First-principles data

L12 Pt₃Ti (space group No. 221), +1.2% biaxial strain in the (001) plane by PBEsol -> lowest zone-center optical phonon frequency (negative if imaginary) 95.92 1/cm
lithium hydride (space group No. 225), +1.5% uniaxial strain along [110] by MACE-MPA-0 (machine-learned potential) -> lowest zone-center optical phonon frequency (negative if imaginary) 637.5 1/cm